First-principles data

Formula & Space group & System & Method & Remark & Result & experimental value \\
\hline
SrP2O6 & P-31m & - & DFT (r2SCAN) & - & mass per unit volume 4.168 g/cc; average nearest-neighbor distance 1.795 Å; cell length a 4.548 Å; c-axis length 5.461 Å; mean distance between the strontium site and the 6 closest atoms 2.491 Å & SrP2O6 (amorphous): density = 3.15 g/cm³ (melt-quenched glass) \\
Na$_3$In$_2$GaO$_6$ & P$\bar{3}$1m & -2% uniaxial strain along [0001] & optB88-vdW & - & theoretical VBM–CBM gap 2.34 eV & - \\
Nb$_3$Cu$_2$AuZn$_6$ & Cmmm & - & DFT (PBEsol) & - & atomic volume 14.5 Å³ per atom & - \\
WSe$_3$ (tungsten triselenide) & Pm$\bar{3}$m & +0.8% biaxial strain in the (001) plane & DFT (PBEsol) & doubtful: the k-mesh, or the interpolation on it, may be too coarse; without LO-TO splitting & highest phonon wavenumber at q = 0 (without LO–TO splitting) 249 cm^-1 & - \\
SrTiPt & P4/nmm & on the lattice of SrHfPt & DFT (r2SCAN) & - & D(E) averaged from about 0.2 eV below to about 0.2 eV above E$_F$ 1.032 states/eV per atom; Drude ħω_p (rms average over x, y and z) 3.293 eV; ab-plane unscreened plasma frequency 3.909 eV; intraband plasma frequency ω$_p$ (E ∥ c) 1.408 eV; direction-averaged ρλ 16.86 10⁻¹⁶ Ω m²; ab-plane ρ × λ 11.81 10⁻¹⁶ Ω m² & - \\
Ba$_2$NiGe & Cm & - & DFT (r2SCAN) & - & atomic volume 36.2 Å³ per atom & - \\
Sr$_2$RuCdO$_6$ & C2/m & - & hybrid DFT (HSE06) & - & net spin moment 0.20 Bohr magnetons per atom & - \\
SrCuGe & P63/mmc & +0.8% biaxial strain in the (11-20) plane & DFT (PBEsol) & - & lowest Γ-point phonon frequency excluding acoustic modes (imaginary reported as negative) 66.61 cm^-1 & - \\
NOF (nitrosyl fluoride) & P2$_1$2$_1$2$_1$ & - & DFT-LDA & - & theoretical VBM–CBM gap 2.65 eV & - \\
HfVTi$_2$S$_8$ & P3m1 & - & r2SCAN+rVV10 & - & net spin moment 0.08 Bohr magnetons per atom & - \\
TaAu3 & Pmmn & - & PET-OMat-S (machine-learned potential) & - & atomic volume 17.7 Å³ per atom & - \\
Sr$_2$Fe$_3$O$_5$ & Cmmm & - & DFT (r2SCAN) & - & mass per unit volume 5.109 g/cc; average nearest-neighbor distance 2.100 Å; cell length a 3.982 Å; c-axis length 3.504 Å; mean distance between the iron site and the 4 closest atoms 1.980 Å & - \\
Ta$_3$W & Cmcm & on the lattice of V3W & DFT (r2SCAN) & - & electron-phonon interaction constant lambda 0.548; electron MFP at room temperature 8.833 nm & - \\
CuGaGe & F$\bar{4}$3m & - & rSCAN & - & atomic volume 16.2 Å³ per atom & - \\
LaTi$_2$GaC & P4/mmm & - & SCAN+rVV10 & doubtful: the cells may be in different spin or electronic states, so their differences needn't come from the stated change & D(E) averaged from about 0.2 eV below to about 0.2 eV above E$_F$ 0.693 states/eV per atom & - \\
Ca$_4$BiSeSI & I$\bar{4}$m2 & - & PET-OMAD-S (machine-learned potential) & - & Voigt–Reuss–Hill shear modulus 26.12 GPa; VRH-averaged elastic modulus E 64.91 GPa; maximum zone-centre vibrational frequency of the computational cell 219.0 cm^-1; Poisson's ratio (Hill) 0.243; longitudinal wave velocity of the polycrystalline aggregate 4.168 km s⁻¹; isotropic aggregate V$_S$ 2.430 km s⁻¹ & - \\
CdHgTe2 & Pmc21 & - & PET-OMat-S (machine-learned potential) & - & enthalpy of formation -0.30 eV atom⁻¹ & - \\
beta-mercuric iodide & - & at 0.5 GPa & HSE06+D3 & - & lowest Γ-point phonon frequency excluding acoustic modes (imaginary reported as negative) 11.15 cm^-1 & - \\
RuCuAl$_2$ & Fm$\bar{3}$m & - & optB88-vdW & - & lowest Γ-point phonon frequency excluding acoustic modes (imaginary reported as negative) 144.2 cm^-1 & - \\
GeSi2 & P-3m1 & at 0.5 GPa & MS1 & - & theoretical VBM–CBM gap 1.00 eV & - \\
Nb$_4$TiMo & P$\bar{3}$m1 & - & MACE-MPA-0 (machine-learned potential) & - & enthalpy of formation -0.01 eV atom⁻¹ & - \\
HfAu$_4$ & I4/m & - & DFT (r2SCAN) & - & atomic volume 17.8 Å³ per atom & - \\
ScAu$_4$ & I4/m & - & SG4 & - & atomic volume 17.2 Å³ per atom & - \\
Sc$_2$AlN$_3$ & P$\bar{3}$m1 & +0.8% biaxial strain in the (0001) plane & PET-OMat-S (machine-learned potential) & - & energy difference ΔE with respect to the unstrained lattice 2.015 meV/atom; average of the two in-plane principal stresses (tension taken as positive) 3.786 GPa & - \\